First-principles data

Compound	Space group	System	Functional	Remark	ΔEf [eV atom⁻¹]
Cs2AgInI6	No. 123	-	PET-OMAD-S (machine-learned potential)	-	-0.98
Ba2PbTi3O9	No. 123	-	PBEsol	-	-2.94
WVSeTe3	P3m1	-	LDA	doubtful: it includes the strain energy of another functional's geometry	-0.29
Sn3S2Se4	No. 8	-	PET-OMat-S+D3(BJ) (machine-learned potential)	-	-0.43
HgZnS2	No. 156	-	PBE	-	-0.42
Al2RuFeO6	R3	-	r2SCAN	doubtful: it includes the strain energy of another functional's geometry	-2.25
La3Os4Fe4B6	No. 42	-	SevenNet-0 (machine-learned potential)	-	-0.40
Sn4S2SeTe	No. 12	-	PBEsol	-	-0.40
normal spinel MnGa2O4	-	-	r2SCAN	not the ground state; doubtful: it includes the strain energy of another functional's geometry	-2.10
VFe5Co4	No. 123	-	r2SCAN	doubtful: it includes the strain energy of another functional's geometry	-0.16
InBNSb	No. 160	-	r2SCAN	doubtful: it includes the strain energy of another functional's geometry	0.03
ZnSnN2	No. 160	-	PBE+D3(BJ)	doubtful: it includes the strain energy of another functional's geometry	0.07
GeSnO3	Amm2	-	PBEsol	-	-1.19
In4Al2P3Sb2As	Cm	-	PET-OMAD-S (machine-learned potential)	-	-0.21
TiMoN2	No. 187	-	r2SCAN	-	-1.10
W2STe3	No. 156	-	rev-vdW-DF2	-	-0.23
HfCrCN	P3m1	-	MACE-MPA-0 (machine-learned potential)	-	-0.43
Pb4CI4	No. 139	-	r2SCAN	-	-0.02
BaCaHf2O6	No. 123	-	MS2	doubtful: it includes the strain energy of another functional's geometry	-3.48
LiHgB2C2	P-3m1	-	PET-OMat-S (machine-learned potential)	-	0.00
PbSrRu2O6	No. 38	-	SCAN	doubtful: it includes the strain energy of another functional's geometry	-1.57
Mg4As2O9	P-3c1	P-3c1 order with 67% unlike pairs	PBE	-	-1.97
PtNi4	No. 166	-	PBE	-	0.03
Sn3PbTe4	No. 221	-	rSCAN	-	-0.32